{"formula": "second transition state in the aqueous cleavage of the Si-N bond of Si(CH3)(OH)2-NHSiH3 (a cluster model of SiCN) by HF with H3PO4", "case": "3 further explicit waters, etchant at 1 mol/L, its parts already together, associative path; at this point: Si-N breaks", "xc": "B3LYP-D4/C-PCM", "Si-N distance (bond to the leaving group) [Å]": 2.439, "magnitude of the imaginary frequency [cm-1]": 151}
{"formula": "second intermediate in the aqueous cleavage of the Si-N bond of SiF3-N(SiH3)2 (a cluster model of silicon nitride) by acid hydrolysis with H3O⁺", "case": "2 further explicit waters, etchant at 1 mol/L, associative path; at this point: adduct", "xc": "B3LYP-D4/C-PCM", "Si-N distance (bond to the leaving group) [Å]": 1.856, "Si-O distance (new bond) [Å]": 1.693, "angle between the new bond and the bond to the leaving group [degrees]": 118}
{"formula": "the first transition state in the aqueous cleavage of the Si-N bond of Si(NH2)3-NHBH2 (a cluster model of SiBN) by water (helped by H3PO4)", "case": "3 further explicit waters, etchant at 1 mol/L, associative path; at this point: Si-O forms", "xc": "B3LYP-D4/C-PCM", "Si-N distance (bond to the leaving group) [Å]": 1.721, "magnitude of the imaginary frequency [cm-1]": 38, "Si-O distance (forming bond) [Å]": 3.209, "angle between the forming bond and the bond to the leaving group [degrees]": 84}
{"formula": "fourth intermediate in the aqueous cleavage of the Si-N bond of SiF2-NH in the ring SiF2NH(SiH2NH) (a cluster model of silicon nitride) by H3PO4", "case": "3 further explicit waters, etchant at 1 mol/L, associative path; at this point: adduct", "xc": "B3LYP-D4/C-PCM", "Si-N distance (bond to the leaving group) [Å]": 2.003}
{"formula": "the first transition state in the aqueous cleavage of the Si-N bond of Si(NH2)2-NH in the ring Si(NH2)2NH(SiH2NH)3 (a cluster model of silicon nitride) by water", "case": "3 further explicit waters, in pure water, associative path; at this point: Si-O forms", "xc": "B3LYP-D4/C-PCM", "Si-N distance (bond to the leaving group) [Å]": 1.745, "magnitude of the imaginary frequency [cm-1]": 123, "Si-O distance (forming bond) [Å]": 2.582, "angle between the forming bond and the bond to the leaving group [degrees]": 174}
{"formula": "INT1 for aqueous H3PO4/H3O⁺ cleavage of the Si-N bond in Si(NHSiH3)(OH)2-NHSiH3, a silicon nitride cluster model", "case": "3 further explicit waters, etchant at 1 mol/L, its parts already together, associative path; at this point: adduct", "xc": "B3LYP-D4/C-PCM", "Si-N distance (bond to the leaving group) [Å]": 1.745}
{"formula": "fourth intermediate in the aqueous cleavage of the Si-N bond of Si(SiH3)2(NH2)-NHSiH3 (a cluster model of silicon-rich nitride) by water (helped by H3PO4)", "case": "3 further explicit waters, etchant at 1 mol/L, associative path; at this point: adduct", "xc": "B3LYP-D4/C-PCM", "Si-N distance (bond to the leaving group) [Å]": 2.019}
{"formula": "first transition structure for solution-phase (water) acid hydrolysis of the Si–N linkage of SiF3–NHSiH3, a silicon nitride cluster model, with H3O⁺", "case": "2 further explicit waters, etchant at 1 mol/L, associative path; at this point: Si-O forms", "xc": "B3LYP-D4/C-PCM", "Si-N distance (bond to the leaving group) [Å]": 1.690, "magnitude of the imaginary frequency [cm-1]": 32, "Si-O distance (forming bond) [Å]": 2.987, "angle between the forming bond and the bond to the leaving group [degrees]": 70}
{"formula": "TS3, acid (H3O⁺) hydrolysis of the Si-N bond of SiF3-NHSi(CH3)3 (SiCN cluster), aq.", "case": "3 further explicit waters, etchant at 1 mol/L, associative path; at this point: H transfer", "xc": "B3LYP-D4/C-PCM", "Si-N distance (bond to the leaving group) [Å]": 1.836, "magnitude of the imaginary frequency [cm-1]": 247}
{"formula": "second intermediate in the aqueous cleavage of the Si-N bond of Si(NHSiH3)F2-NHSiH3 (a cluster model of silicon nitride) by HO2⁻ (keeping its O-O bond)", "case": "3 further explicit waters, etchant at 1 mol/L, associative path; at this point: adduct", "xc": "B3LYP-D4/C-PCM", "Si-N distance (bond to the leaving group) [Å]": 1.951, "Si-O distance (new bond) [Å]": 1.692, "angle between the new bond and the bond to the leaving group [degrees]": 91}
{"formula": "TS3 (Si–N bond cleavage by H3PO4, Si nitride model cluster Si(NH2)2(OH)-NHSiH3, aqueous phase)", "case": "6 further explicit waters, etchant at 1 mol/L, associative path; at this point: Si-O forms", "xc": "B3LYP-D4/C-PCM", "Si-N distance (bond to the leaving group) [Å]": 1.746, "magnitude of the imaginary frequency [cm-1]": 106, "Si-O distance (forming bond) [Å]": 2.748, "angle between the forming bond and the bond to the leaving group [degrees]": 75}
{"formula": "the third intermediate in the aqueous cleavage of the Si-N bond of Si(NH2)2(OH)-NHSiH3 (a cluster model of silicon nitride) by H3PO4", "case": "no further explicit waters, etchant at 1 mol/L, associative path; at this point: adduct", "xc": "B3LYP-D4/C-PCM", "Si-N distance (bond to the leaving group) [Å]": 1.958}